Calculated properties

LAK gives Ba20 Ca20 Mg19 P38 Si3 (#8) (spin-restricted) a formation energy per atom of -1.15 eV atom⁻¹.
HSEsol predicts that Bi1 Ir1 La12 Mg6 O36 Pt4 (#2) has a formation energy per atom of -2.68 eV atom⁻¹.
r2SCAN predicts that In1 Pb3 Te4 (#221) has a formation energy per atom of -0.45 eV atom⁻¹.
vdW-DF-cx predicts that Cs3TaP8 (I4/mcm) has a formation energy per atom of -0.36 eV atom⁻¹.